DFT results

- Sc4BBi2 (I4/mmm): DFT (PBEsol) formation enthalpy -0.7 eV/atom
- Na₆H₂ClF₃ (#8): HSE06 hybrid DFT formation enthalpy -1.8 eV/atom
- CoNiZn₂ (#225): BEEF-vdW (remark: doubtful: it includes the strain energy of another functional's geometry) formation enthalpy -0.1 eV/atom
- Hf₃ZrN₄ (#15): DFT (PBEsol) formation enthalpy -2.0 eV/atom